DFT results

Al5Se8(100) surface in F-43m
functional: r²SCAN+rVV10
work function: 5.90 eV

MoRhSi(112) surface in Pnma
functional: DFT-r2SCAN
work function: 4.73 eV

Y2CdGe2 in P4/mbm, (110) surface
functional: DFT-r2SCAN
work function: 3.72 eV

VGe2(11-20) surface in P6222
functional: DFT-r2SCAN
work function: 4.19 eV

Ti4Co4Ge7(310) surface in I4/mmm, treated as non-magnetic
functional: DFT-r2SCAN
work function: 4.42 eV

Mn2Si(001) surface in I4/mmm
functional: DFT-r2SCAN
work function: 4.76 eV

Li2CuAl2(01-12) surface in R-3m
functional: DFT-r2SCAN
work function: 3.26 eV

Co12Pt17(110) surface in I-43m
functional: DFT-r2SCAN
work function: 5.22 eV

AgAl2(112) surface in I4/mcm
functional: DFT-r2SCAN
work function: 4.26 eV

Mg3Pt(11-20) surface in P63cm
functional: DFT-r2SCAN
work function: 3.38 eV

Sr4Nb5O15(100) surface in C2/m
functional: r²SCAN+rVV10
work function: 2.93 eV

LiNd2Si2 in P4/mbm, (110) surface
functional: DFT-r2SCAN
work function: 2.73 eV

CaAgZn(31-2) surface in C2/m
functional: r²SCAN+rVV10
work function: 3.39 eV

Zr3Ni2Ge3(130) surface in Cmcm, treated as non-magnetic
functional: DFT-r2SCAN
work function: 4.23 eV

RuSb(001) surface in Pnma
functional: r²SCAN+rVV10
work function: 4.67 eV

ZrRhP(112) surface in Pnma
functional: DFT-r2SCAN
work function: 4.06 eV